Computed values

According to B3LYP-D4/C-PCM with 12 explicit outer waters, aqueous [Ni(H2PO4)3(H2O)3]⁻ (octahedral, triplet, ligand bound by 3 phosphoryl O, protonated at phosphoryl O ×6; ligand, in any protonation state: phosphate) has a mean bond length from Ni to the ligand's phosphoryl O of 2.075 Å, a mean bond length from Ni to water of 2.117 Å, a number of hydrogen bonds donated to the outer waters of 6 and a number of hydrogen bonds accepted from the outer waters of 9.